First-principles data

Compound & Space group & System & Method & Remark & Formation energy [eV] \\
\hline
Bi3SSbTe5 & Cm, No. 8 & neutral antisite Bi on the Te sublattice (site 2 of 5), 30-atom cell, from the pure elements & HSE06+D3(BJ) & doubtful: it includes the strain energy of another functional's geometry & 1.6 \\